{"formula": "CuLu3Sb2Te2", "sg": "P-4m2", "xc": "PET-OMAD-S (machine-learned potential)", "cell volume per atom [Å³ per atom]": 34.9}
{"formula": "ZrTiNi2Ge4", "sg": "P4mm", "xc": "r2SCAN+rVV10", "cell volume per atom [Å³ per atom]": 15.2}
{"formula": "BeHgCd2S4", "sg": "R3m", "xc": "r²SCAN", "remark": "doubtful", "one-third of the trace of the high-frequency dielectric tensor": 6.076, "n∞ (orientational average)": 2.465}
{"formula": "Al2Se5", "sg": "I4/m", "case": "-0.5% biaxial strain in the (001) plane", "xc": "GGA-PBEsol", "strain energy [meV/atom]": 0.249, "⟨σ∥⟩ (tension positive) [GPa]": -0.263}